r2SCAN+rVV10 run on orthorhombic KTlCu₂Br₄ [No. 23] finished: calculated least direct gap = 2.88 eV, calculated band gap with spin-orbit coupling = 2.19 eV
DFT (r2SCAN) run on Zr3TiN4 [R-3m] finished: plasma frequency = 6.79 eV, rms Fermi velocity = 7.66 ×10⁵ m/s, resistivity times mean free path = 8.70 ×10⁻¹⁶ Ω m², lowest plasma frequency = 6.71 eV, highest plasma frequency = 6.94 eV, resistivity times mean free path along best axis = 8.65 ×10⁻¹⁶ Ω m²
DFT (r2SCAN) run on hexagonal Sc₆FeGe₂ [No. 189] finished: site moments (Fe) = -2.43 μB
DFT (r2SCAN) run on tetragonal Tc₂Al [No. 139] finished: colour CIELAB (L*) = 79, colour CIELAB (a*) = 4, colour CIELAB (b*) = -8, colour CIELAB (C*) = 9
DFT (r2SCAN) run on monoclinic Y₅BiP₆ [No. 12] finished: elastic constant (C46) = 19.5 GPa
r2SCAN+U run on orthorhombic BiCr₂IrO₈ [No. 65] finished: sizes of spin moments (with spin-orbit coupling, Cr) = 2.32 μB, sizes of spin moments (with spin-orbit coupling, Ir) = 0.59 μB, net spin moment (with spin-orbit coupling) = 4.20 μB per formula unit
r2SCAN+rVV10 run on monoclinic C₆H₁₂ClCuNO₅ [No. 9] finished: effective density of valence states at 300 K = 7e+20 per cm³, distance to the next valence band of its spin = 0.00 eV, distance to the valence top of the other spin = 0.09 eV
r2SCAN+U run on monoclinic Ba₂YMoO₆ [No. 14] finished: electrons per atom (filled shells, Ba 5p) = 5.9, band centre from the valence band top (filled shells, Ba 5p) = -12.43 eV, electrons per atom (filled shells, Y 4d) = 1.3, band centre from the valence band top (filled shells, Y 4d) = -3.90 eV, electrons per atom (filled shells, Mo 4d) = 3.4, band centre from the valence band top (filled shells, Mo 4d) = -4.89 eV